formula	symmetry	functional	remark	formation energy from the elements [eV/atom]
TaNb2WO8	P-1	DFT (PBEsol)	-	-2.44
TiSnS3Se	Pm	DFT-LDA	doubtful: it includes the strain energy of another functional's geometry	-0.85